Simulation summary

We ran DFT-HSE06 on Cu2HgGeTeSe3 (space group Cm) and found that its computed band gap is 0.43 eV.
We ran rev-vdW-DF2 on rhombohedral BiGeTe3 (space group R-3) and found that its computed band gap is 0.14 eV.
When trigonal Bi3TlSi6O18 (space group P3) is calculated with r2SCANh, the computed band gap is 3.00 eV.
We ran DD-RSH-CAM with spin-orbit coupling on orthorhombic ordered Mg0.25Cd0.75S (space group Pmn2_1) and found that its computed band gap is 3.42 eV.
When monoclinic SnCaGeO5 (space group C2/c) is calculated with DFT-HSE06, the computed band gap is 4.52 eV.
We ran DFT-HSE06 on hexagonal MnNa6Te4 (space group P6_3mc) and found that its computed band gap is 2.60 eV.
When monoclinic Ba2ZnP2O8 (space group C2/m) is calculated with DFT-HSE06, the computed band gap is 5.43 eV.
When double perovskite Ba2MgWO6 (space group Fm-3m) is calculated with DFT-HSE06, the computed band gap is 4.35 eV.
When orthorhombic TaNd3O7 (space group C222_1) is calculated with DFT-r2SCAN (remark: 4f levels left out), the computed band gap is 4.07 eV.
When monoclinic ThNa2Se3 (space group C2/m) is calculated with DFT-HSE06, the computed band gap is 3.19 eV.
When hexagonal Fe3Li2SbO8 (space group P6_3mc) is calculated with r2SCAN+U, the computed band gap is 2.00 eV.
We ran DFT-HSE06 on triclinic Be7RuGe8As16 (space group P1) and found that its computed band gap is 0.54 eV.
When sinoite (Si2ON2) (start: r²SCAN) is calculated with GW (G₀W₀@r2SCAN), the computed band gap is 7.60 eV.
When cubic GaAuTi6 (space group Pm-3) is calculated with r2SCAN+rVV10, the computed band gap is 0.00 eV.
When trigonal Ni2ZrGdAs2 (space group P-3m1) is calculated with DFT-r2SCAN, the computed band gap is 0.00 eV.
We ran DFT-HSE06 on thortveitite (Sc2Si2O7) and found that its computed band gap is 6.43 eV.